At the r²SCAN level, tetragonal SrCu2SiS4 (I-42m) shows a lowest zone-centre optic mode frequency (negative when imaginary) of 57.50 cm⁻¹, a lattice thermal conductivity at 300 K, averaged over x, y and z of 1.030 W/(m K), a κ_ph(300 K) perpendicular to the c axis of 1.153 W/(m K), a c-axis lattice thermal conductivity at 300 K of 0.782 W/(m K) and a Tr(κ_L)/3 at 300 K with zero isotopic mass variance of 1.031 W/(m K).
At the PET-MAD-S 1.6 (machine-learned potential) level, trigonal LiYSe2 (P3m1) shows a lowest zone-centre optic mode frequency (negative when imaginary) of 106.5 cm⁻¹.
At the LDA level, CdHg2SeTe2 (P3m1) shows a lowest zone-centre optic mode frequency (negative when imaginary) of 21.29 cm⁻¹.
At the MACE-MPA-0 (machine-learned potential) level, orthorhombic ZrTaW2Si2 (Fmm2) shows a lowest zone-centre optic mode frequency (negative when imaginary) of 82.20 cm⁻¹.